First-principles data

compound; case; theory; remark; d_min(Cl_ads-Re_surf) [Å]; largest change in Si-Cl bond length on adsorption [Å]
trimethylchlorosilane (TMCS) adsorbed on clean Re(0001); coverage 0.95 × 10¹⁴ cm⁻², molecular state; r2SCAN+rVV10; at best metastable, as a reacted form is lower in r2SCAN+rVV10; 2.66; 0.054